Simulation summary

## CsNiCl3-type cesium cadmium bromide
GGA-PBEsol results
lowest Γ-point phonon frequency excluding acoustic modes (imaginary reported as negative): 20.66 cm-1
ε_∞ (isotropic average): 3.569
static refractive index n(0) averaged over directions: 1.889
experimental value: refractive index = 1.76 (hexagonal, at 1000 nm)

## GeSe, sheet, +3% biaxial strain in its plane
GGA-PBE results
lowest Γ-point phonon frequency excluding acoustic modes (imaginary reported as negative): 73.08 cm-1

## K3Cl2Br in P-3m1, -2% biaxial strain in the (0001) plane
GGA-PBE results
lowest Γ-point phonon frequency excluding acoustic modes (imaginary reported as negative): 65.09 cm-1

## tetragonal O6 Pb2 Sb1 Ta1 in P4/mmm
MACE-MPA-0 (machine-learned potential) results
lowest Γ-point phonon frequency excluding acoustic modes (imaginary reported as negative): -173.7 cm-1

## trigonal Ga2 N3 Y1 in P3m1
PET-OMat-S (machine-learned potential) results
lowest Γ-point phonon frequency excluding acoustic modes (imaginary reported as negative): 76.54 cm-1

## tetragonal N2 Ru2 Ti1 W1 in P4mm
PET-OMat-S (machine-learned potential) results
lowest Γ-point phonon frequency excluding acoustic modes (imaginary reported as negative): -255.8 cm-1

## RbAgO in P4/nmm
SevenNet-l3i5+D3(BJ) (machine-learned potential) results
remark: doubtful: it relaxed to a cell whose proportions differ from the given one's by over 8%
lowest Γ-point phonon frequency excluding acoustic modes (imaginary reported as negative): -77.23 cm-1

## tetragonal Co1 Ni1 Pt2 in I-4m2
PET-OMat-S (machine-learned potential) results
lowest Γ-point phonon frequency excluding acoustic modes (imaginary reported as negative): 128.4 cm-1